Calculations on Y2Ag2MgGa2 (P1) (P1-ordered) with r²SCAN yield a mass density of 6.286 g/cc, a mean NN distance of 2.782 Å, a lattice parameter along the a axis of 5.730 Å, a b-axis length of 7.149 Å and a c lattice constant of 8.109 Å. Calculations on CuNbS3 (R-3) with r²SCAN yield a mass density of 4.645 g/cc, a mean NN distance of 2.351 Å, a lattice parameter along the a axis of 6.080 Å, a c lattice constant of 16.93 Å and a mean distance d_avg of the 3 nearest atoms from the S site of 2.426 Å. Calculations on ordered Zr0.8Ti0.2N (C2/m) with r²SCAN yield a mass density of 5.870 g/cc, a mean NN distance of 2.114 Å, a lattice parameter along the a axis of 9.798 Å, a b-axis length of 4.485 Å, a c lattice constant of 6.517 Å and a β (conventional cell) of 107.5 °. Calculations on ZnPtSn (F-43m) with r²SCAN yield a mass density of 10.74 g/cc, a mean NN distance of 2.670 Å, a lattice parameter along the a axis of 6.167 Å and a mean distance d_avg of the 4 nearest atoms from the Zn site of 2.670 Å.